NiCp2 adsorbed on bare monoclinic HfO2(-111), molecularly adsorbed at 0.76 per nm² by r2SCAN+rVV10 -> deformation energy of the surface 0.21 eV, deformation energy of the adsorbate 0.03 eV, interaction energy of the deformed adsorbate and surface -1.29 eV, nonlocal dispersion term of the adsorption energy -0.51 eV
chromium substituting for tungsten in a free-standing 2H Janus WSSe single layer by HSE06 (remark: such sites, shapes and spins missed their lab check) -> net spin moment (charge -2) 2 μB, distance from the Cr atom to its nearest neighbour, S (charge -2) 2.33 Å, Bader charge of the Cr atom (charge -2) 1.23 e
single F adatom on one-layer WS2 by transition-state theory on PBEsol with r2SCAN+rVV10's prefactor (remark: the same calculation in r2SCAN+rVV10 missed its lab check on barriers) -> rate per path of hopping in the easiest direction (25 °C) 230000 s⁻¹, rate per path of hopping in the easiest direction (100 °C) 6.7e+06 s⁻¹, rate per path of hopping in the easiest direction (250 °C) 3.2e+08 s⁻¹, rate per path of hopping in the easiest direction (400 °C) 2.8e+09 s⁻¹
amorphous indium-gallium oxide (1:1 In:Ga), O atom (bonded to 3 In; 3.23 Å from the defect) at an O vacancy holding one H (charge -1; as H on metal; the missing O was bonded to 3 In and 1 Ga; nearest metals Ga at 1.9 Å, In at 2.4 Å, In at 2.6 Å, In at 2.7 Å and In at 3.1 Å) by HSE06 on r2SCAN geometries (remark: such values missed their lab check; a learned potential made the glass; it may ionize in a larger cell; metals trap two of the electrons, and in HSE06 such forms are almost never as stable as charge +1; includes a lasting rearrangement of the glass) -> quadrupole coupling C_Q of ¹⁷O 5.04 MHz
a-InGaZnO4 obtained at a quenching rate of 270 K ps⁻¹, O atom (neighbours Zn at 1.92 Å (which has 4 O), In at 2.08 Å (6 O), In at 2.09 Å (5 O)), defect-free, quenched sample 5, rearranged to a lower-energy structure, broadened by 1 eV, energy axis aligned to the experimental ZnO peak by r2SCAN with a full core hole (remark: not checked against measurements; a learned potential made the glass) -> peak cross-section of the O K-edge absorption (1st of 2 peaks) 0.94 Mb, peak cross-section of the O K-edge absorption (2nd of 2 peaks) 0.81 Mb
Zn replacing Al near the interface of an amorphous Al2O3 layer on amorphous InGa3Zn2O8, at a depth of 2.0 Å in amorphous Al2O3 from interface 2, 4-fold coordinated by O by HSE06 (remark: one site in one model; a metastable level; this method missed its lab check; includes rebonding) -> vertical level above valence band of amorphous InGa3Zn2O8 (charge 0 to -1) 3.41 eV, relaxation energy after the vertical transition (charge 0 to -1) 1.87 eV, mass-weighted displacement ΔQ between the charge states (0/-1) 9.1 amu^½ Å
initially clean, unterminated 4H-SiC(11-20) after adsorbing 29.8 nm⁻² of F, reaction F(g) → F(surface), surface unit cell of 1.07 nm² by r2SCAN+rVV10 (remark: this method missed its lab check on metals; a rebuilt layer, which a real surface needn't reach) -> mean reaction energy (from zero up to this coverage) -4.92 eV
w-AlN, Re_Al, net magnetization 1 μB (q = -1), 0 μB (q = -2), metastable geometry for q = -1 by r2SCAN (remark: a lower electronic state was found; such energies were too low in their lab check) -> vertical photoionization energy (electron release from charge -2) 1.76 eV, vertical emission energy if radiative (hole capture at charge -2) 3.14 eV, vertical photoionization energy (hole release from charge -1) 4.89 eV
quartz (SiO2) in No. 154, nearest-neighbor Hf_Si–O_i pair, most stable geometry for each charge state by HSE06 (remark: not checked against measurements) -> transition level above valence band (-1/-2) 4.22 eV
ordered Mg0.75Cd0.25Te in No. 215, Re_Cd, ordered alloy, under the most favorable growth conditions for the defect, Δμ_Re = 0 eV and Δμ_Cd = -0.78 eV relative to the elemental phases by r2SCAN+rVV10 with HSE06 band edges (remark: an unsure finite-size correction; not checked against measurements) -> formation energy with Fermi level at valence band top (charge +3) 2.15 eV
zinc-blende GaP, nearest-neighbor N_P–H_i pair, charge -1, C2v symmetry, local vibrational mode: the 5th highest of 6 by r2SCAN (remark: the cell may be too small) -> isotope shift of the harmonic wavenumber (D in place of the defect's H) -7.5 cm-1, harmonic H/D wavenumber ratio (D in place of the defect's H) 1.015, isotope shift of the harmonic wavenumber (¹⁵N in place of ¹⁴N at the defect's N) -14.9 cm-1
adsorbate-free (1-102) surface of alpha-phase Al2O3, etch step *Al + *OH + HF(g) → *Al-F + H2O(g) (HF turning OH into H2O; once the site has reacted with 1 HF), 1.22 nm² supercell by HSE06-D3(BJ)//r2SCAN+rVV10 (remark: not checked against measurements) -> adsorption energy before reaction (negative if bound) -1.39 eV, reaction energy (from the separated reactants to the separated products) 1.89 eV, reaction energy (from the separated reactants to the adsorbed products, before desorption) -0.53 eV
amorphous Si3N4 with surface NH2 (4.3 nm⁻²) and NH (4.3 nm⁻²), band of the antisymmetric N-H stretch of hydrogen-bonded NH2 bonded to Si (one mode per cell) at the reacting site before the step N-H* + HfCl4 → N-HfCl3* + HCl, 1.2 nm² supercell by PBEsol (remark: not checked against measurements; one small patch, and a learned potential made the glass; rough, from few k-points) -> infrared intensity (per cell, summed over both in-plane directions) 94 km/mol
Ge dangling bond backed by two Ge atoms and one Si atom near the interface of SiO2 on Si0.25Ge0.75(001) at its own lattice constant, 0.5 Å into the Si0.25Ge0.75 from interface 2, total charge 0, reaction: Ge-H → bare Ge + H on a nearby anion by RPBE (remark: one path at one site in one model; the same calculation in HSE06 missed its lab check) -> forward barrier 2.25 eV, reverse barrier 0.47 eV, reaction energy (final less initial state) 1.78 eV
lanthanum- and cerium-doped Pca2_1 Hf0.5Zr0.5O2 with the two dopants on 6.25% and 3.12% of the cation sites respectively and 1.56% of the O sites vacant for charge compensation, fully relaxed at zero stress, one Zr15Hf14La2CeO63 special quasirandom structure, uniform switching path that exchanges the polar and spacer layers by r2SCAN+rVV10 (remark: this method missed its lab check; real films switch at far lower fields) -> intrinsic coercive field from the path's steepest slope (forward) 9.8 MV/cm, intrinsic coercive field from the path's steepest slope (backward) 8.1 MV/cm
amorphous gallium-zinc oxide (1:1 Ga:Zn), Zn atom (bonded to 4 O; 3.48 Å from the defect) at interstitial H (charge -1; as a hydroxyl; nearest metals Ga at 2.5 Å, Zn at 2.6 Å, Zn at 2.8 Å, Zn at 2.8 Å and Ga at 3.1 Å) by LAK on r2SCAN geometries (remark: such values missed their lab check; a learned potential made the glass; metals trap two of the electrons; includes a lasting rearrangement of the glass) -> quadrupole coupling C_Q of ⁶⁷Zn 28.6 MHz
ordered Ga0.5Al0.5Sb in No. 115, Cd_Ga, atomically ordered alloy by HSE06 (remark: not checked against measurements) -> highest stable charge 0.00 e, lowest stable charge -1 e
wurtzite GaN in No. 186, nearest-neighbor Be_Ga–F_N pair, most stable geometry for each charge state by DD-r2SCAN (remark: not checked against measurements) -> lowest principal value of the elastic dipole (positive if it expands the crystal) (charge +1, Fermi level at the valence band top) -6.4 eV, middle principal value of the elastic dipole (positive if it expands the crystal) (charge +1, Fermi level at the valence band top) -2.6 eV, highest principal value of the elastic dipole (positive if it expands the crystal) (charge +1, Fermi level at the valence band top) 3.6 eV
monoclinic ZrO2 in No. 14, Rh_Zr, charge 0, spin 1/2, about C1 symmetry, nucleus: O with 1 Rh at 1.97 Å and 2 Zr at 2.17 to 2.21 Å, 1.97 Å from the atom with the most spin by r2SCAN on HSE06 geometries -> quadrupole coupling eQVzz/h of ¹⁷O -5.64 MHz, net spin on the atom (in its Voronoi cell) 0.122 electrons
third transition state (TS3) in the aqueous hydrolysis of the Si-N bond of the Si(OH)3-NHSi(NH2)3 cluster model of silicon nitride, 3 further explicit waters, in pure water, associative path; at this point: Si-N breaks by ωB97M-V/SMD//B3LYP-D4 -> Si-N Wiberg bond order (bond to the leaving group) 0.22, intrinsic atomic orbital charge on the central Si 1.88 e, intrinsic atomic orbital charge on the leaving N -0.98 e
free-standing (001) slab of polar orthorhombic (Pca21) Hf0.5Zr0.5O2 with 3 cation layers, polar c axis, alternating Hf/Zr planes, (1×2) surface cell, 1 O²⁻ added to the positive face and as many removed from the negative face per 53 Å² by HSE06 on r2SCAN+rVV10 geometries (remark: not checked against measurements; it may have no barrier to the lower form; only metastable) -> surface energy (mean of both faces) 1.8 J/m², energy relative to the bulk monoclinic (P21/c) phase 1081.3 meV per cation, vacuum level at the polarization's positive face minus that at its negative face 0.83 eV
CCF2(ads) → CCF(ads) + F(ads) on the Ir(100) surface by RPBE//rev-vdW-DF2 (remark: not checked against measurements) -> reaction energy (each species adsorbed separately) -0.15 eV
otherwise bare In0.25Ga0.75N(10-10), reaction NH3(g) + CH3* → NH2* + CH4(g) (exchange with a surface group; the molecule's H atom bonds to the surface group's C atom, and the rest of the molecule stays on the surface) at a surface Ga atom, H bonded to a neighbouring N, A = 1.39 nm² per cell by HSE06-D3(BJ)//r2SCAN+rVV10 (remark: not checked against measurements; a higher saddle may lie on the way; one random arrangement of the alloy; the barrier may be largely the molecule's release from another site; the saddle covers only a later part of the step) -> activation barrier (from the adsorbed state) 1.60 eV, transition-state energy (relative to the separated reactants) 0.03 eV
non-crystalline In–Ga–Zn oxide with [In]:[Ga]:[Zn] = 3:2:1, Zn atom (bonded to 5 O; 2.98 Å from the defect) at an O vacancy (charge +2; the missing O was bonded to 2 In, 1 Ga and 1 Zn; nearest metals In at 2.4 Å, In at 2.5 Å, Ga at 2.6 Å, Zn at 2.9 Å and Zn at 3.0 Å) by r2SCAN (remark: not checked against measurements; a learned potential made the glass; without the cell's charged background, about 0.2 eV higher per unit of positive charge; with the core hole its sign may differ) -> initial-state Zn 1s binding-energy shift (relative to its element's mean in the defect-free film) -0.06 eV, initial-state Zn 1s binding-energy shift (relative to the same atom without the defect) -0.07 eV